When Co2Pt in P-3m1, trigonal is calculated with r2SCAN, the volume per atom is 12.6 Å^3/atom. We ran r2SCAN+rVV10 on CuCoCr2Te6 in P3m1, trigonal (remark: the magnetic order is undecided) and found that its total magnetic moment per atom is 0.55 μ_B/atom. We ran r2SCAN on MgMnB4 in Pbam and found that its heat of formation is -0.29 eV per atom. We ran r2SCAN on C14 Laves phase TiFe2 in P63/mmc and found that its ρ_calc is 6.64 g/cm³, its energy relative to competing phases is 7 meV per atom, its cohesive energy Ec is 4.88 eV per atom and its N(EF) is 0.51 per eV per atom. We ran r2SCAN+rVV10 on Pt2TeSe4 in P21/m, monoclinic and found that its heat of formation is -0.37 eV per atom. We ran r2SCAN+rVV10 on Ga2O2(SeO3) in C2/m, monoclinic and found that its calculated VBM–CBM gap is 3.62 eV. When Ca3RuO6 in R-3, rhombohedral is calculated with r2SCAN, the heat of formation is -2.41 eV per atom. When SrNi5 in Pnma, orthorhombic is calculated with r2SCAN, the ρ_calc is 7.02 g/cm³, the energy relative to competing phases is 51 meV per atom, the cohesive energy Ec is 4.15 eV per atom and the N(EF) is 0.93 per eV per atom. We ran r2SCAN on Ta3Au2 in I4/mmm, tetragonal (NM calculation) and found that its heat of formation is -0.17 eV per atom. We ran r2SCAN on Hf3O5 in P-1, triclinic and found that its heat of formation is -3.50 eV per atom. We ran HSE06+D3 on Ag2ZnCoS3 in Cc, monoclinic and found that its calculated minimum direct band gap is 2.19 eV and its ρ_calc is 5.38 g/cm³. We ran r2SCAN on Ca2SiO4 in Pbam, orthorhombic and found that its ρ_calc is 3.70 g/cm³, its energy relative to competing phases is 301 meV per atom and its cohesive energy Ec is 5.91 eV per atom. Experiment gives Ca2SiO4 (monoclinic (belite), P21/c) a density of 3.28 g/cm³.